Simulation summary

Within DFT (PBEsol), CsCoS2 in Immm is found to have a mean atomic volume of 26 Å^3/atom. Within DFT (r2SCAN), Rh₃Al₂In in P4/mmm, #123 is found to have a N(E) within ~0.2 eV of EF of 0.281 states/eV per atom, a directionally averaged bare plasma frequency of 5.034 eV, an in-plane Drude plasma frequency of 4.850 eV, a Drude plasma frequency for light polarized along c of 5.384 eV, a bulk resistivity × MFP, directional mean of 15.38 10⁻¹⁶ Ω m² and a basal-plane resistivity scaling figure of merit (ρ0λ) of 18.09 10⁻¹⁶ Ω m². CaCd₂ZnSe₄ in R3m, #160 (under 4 GPa pressure) was studied in DFT-LDA (remark: without LO-TO splitting), where its highest-frequency Γ mode without LO–TO splitting equals 292 cm^-1. WSi in P4/nmm, #129 (uniaxial strain ∥ [100]: +2%) was studied in DFT (r2SCAN), where its lowest zone-center optical phonon frequency (negative if imaginary) equals 170.2 cm^-1.